Task: estimate the r2SCAN+rVV10 result for SiH2I2 adsorbed on a full inhibitor layer of aniline (bound by aniline → C6H6N* + ½ H2; 2.7 per nm²) on clean (110) surface of tungsten (cell footprint 1.48 nm²).
Answer: nearest-neighbor distance from the molecule's Si to inhibitor C 3.44 Å, h(Si) of the precursor above the uppermost heavy atom of the unperturbed layer 0.0 Å and q_Bader of the adsorbed molecule -0.02 e